Calculated properties

| crystal | symmetry | method | result |
|---|---|---|---|
| Ni3SiH | P4/mbm | r2SCAN | D$_{calc}$ 7.65 g/cm3; energy relative to competing phases 40 meV atom⁻¹; E$_{coh}$ 4.50 eV per atom; N(E$_F$) 0.50 per eV per atom |
| Ta3V10S24 | Cm | HSE06 | calculated E$_g$ (direct) 0.75 eV |